Calculations on Ca₆O₅F(0 1 0) surface [C2/m] (10.1 Å film) with DFT-r2SCAN yield a ⟨dNN⟩ of 2.301 angstrom, a film thickness t from the outermost nuclear positions of 8.853 angstrom and a shortest nearest-neighbor distance of 2.194 angstrom.
Calculations on S-site As in HgIn₄P₄S [R3m] (1 in 4) with DFT-PBEsol yield a calculated HOMO-LUMO gap of 0.000 eV.